Simulation summary

[r2SCAN] ZnCuLaMg (space group F-43m, no. 216): volume per atom = 21 Å³/atom
[vdW-DF-cx] RuPtP, (110) film, about 8 Å thick, with Ni for the outermost Pt: work function Φ = 4.8 eV
[HSE06] Ti2Ni-type RhHf2, Ta replacing Hf (6-fold site), 1/16 substitution: DOS within ~0.4 eV of E_F = 0.635 states/eV per atom
[HISS] Sn3P4 (space group R-3m), (11-20) surface, 10.2 Å film: IP = 4.9 eV
[MACE-MPA-0 (machine-learned potential)] Ga2SiSe (space group I-42d): Hill shear modulus = 23.11 GPa, Young's modulus E in the Hill approximation = 60.65 GPa, c11 = 77.69 GPa, c12 = 44.21 GPa, c13 = 42.12 GPa, c33 = 72.18 GPa
[r2SCAN] Ni8CoFe2Mn (space group P4/mmm, no. 123), neutral Fe vacancy defect, 48-atom supercell, referenced to the pure elements: formation enthalpy = 2.3 eV
[PET-OMat-S (machine-learned potential)] MgRh2 (space group Fd-3m), In substituting for Mg, 1 in 8: substitutional energy = 0.5 eV
[r2SCAN] SrHOBr (space group P63mc), (11-20) surface, 4.1 Å film: surface energy σ = 0.4 J m-2
[r²SCANh] WMn2Si (space group P4/mmm), neutral W vacancy, 32-atom cell (remark: doubtful: the moment doesn't fit the electron count, so bands are partly filled on this k-mesh): calculated energy of the lowest unoccupied state relative to the highest occupied state = 0.000 eV, net spin magnetisation per cell = 6.25 Bohr magnetons, largest on-site spin moment = 1.732 Bohr magnetons
[optB88-vdW] Pd3ZrSc2(110) slab (space group P4/mmm, no. 123), 6.8 Å thick (remark: doubtful: it includes the strain energy of another functional's geometry): surface energy σ = 1.5 J m-2
[r²SCAN+rVV10] Be2SnGeAs4 (space group I-4), Ga substituting for Ge, 1 in 4: calculated widest DOS gap near the Fermi level E_F = 0.841 eV, calculated energy of the lowest unoccupied state relative to the highest occupied state = 0.000 eV
[r²SCAN+SOC] AlPt2Ti(110) slab (space group P4/mmm, no. 123), 4.0 Å thick: DOS within ~0.2 eV of E_F = 0.722 states/eV per atom
[PBEsol] Fe3Pt4Cu (space group P4/mmm), Cr substituting for Fe (site 1 of 2), 16.7% Cr (remark: doubtful): DOS within ~0.4 eV of E_F = 0.752 states/eV per atom, spin polarization ratio near the Fermi energy = -36.46 %, net spin magnetisation per cell = 14.18 Bohr magnetons, largest on-site spin moment = 2.972 Bohr magnetons
[PBEsol] Ni2Y3Si2(100) slab (space group Immm, no. 71), 10.0 Å thick: DOS within ~0.2 eV of E_F = 0.858 states/eV per atom
[PET-MAD-S 1.6 (machine-learned potential)] InLa3Mg2(110) slab (space group P4/mmm, no. 123), 13.8 Å thick: surface energy σ = 0.8 J m-2
[PBEsol] YCu3O4 (space group Pm-3n), neutral O vacancy, 32-atom cell (remark: doubtful: the average over energy may be far from the value at the Fermi level itself, and can even change the other way): DOS within ~0.4 eV of E_F = 0.374 states/eV per atom
[r2SCAN] Ni3RuY4 (space group P4/mmm, no. 123), neutral Y vacancy defect (next to 4 Ni and 4 Ru), calculated in a cell of 32 atoms: average outward movement of the atoms coordinating the defect site = 0.138 Å, largest displacement of a host atom = 0.573 Å
[PET-MAD-S 1.6 (machine-learned potential)] SnIn2CaTe4 (space group P2/m, no. 10), neutral interstitial Te, 32-atom supercell, referenced to the pure elements: formation enthalpy = 1.5 eV
[r²SCAN+SOC] ordered Cd0.5Hg0.5Se (space group I-42d, no. 122), neutral interstitial Cd, 32-atom supercell, referenced to the pure elements (remark: doubtful: it includes the strain energy of another functional's geometry): formation enthalpy = 1.0 eV
[HSE06] TaTlRa2O6 (space group Fm-3m, no. 225): calculated bandgap = 3.7 eV
[PBEsol+SOC] cadmium indate (space group I41/amd, no. 141), Ag replacing In, 1/8 substitution: net spin magnetisation per cell = 1.994 Bohr magnetons, largest on-site spin moment = 0.667 Bohr magnetons, maximum absolute local orbital moment = 0.099 Bohr magnetons
[mBEEF] Y3GeC(100) slab (space group Cmcm, no. 63), 7.4 Å thick: calculated bandgap = 0.0 eV
[r2SCAN] InAl4As3Sb2 (space group C2), (100) surface, 4.7 Å film: electron affinity = 4.7 eV
[PBEsol] Ge4P7N (space group R3, no. 146): volume per atom = 16 Å³/atom